Simulation summary

crystal	symmetry	method	atomic volume [Å^3/atom]
PbICl	F-43m	r²SCAN+rVV10	34.4
Fe5Li3O8	P1, #1	r²SCAN+U	11.4
K3P	P63/mmc, #194	r2SCAN meta-GGA	34.9
HfO3Sr	Cmcm, #63	r2SCAN meta-GGA	13.5